## pristine α-quartz SiO2(0001) reconstructed to close the surface with siloxane bridges, reaction WF6 → WF5* + F* (dissociative adsorption), 1.44 nm² cell
RPBE//r2SCAN+rVV10 results
remark: not checked against measurements
reactant adsorption energy (negative if bound): 0.16 eV
reaction energy from infinitely separated reactants to the product, best site found: 2.25 eV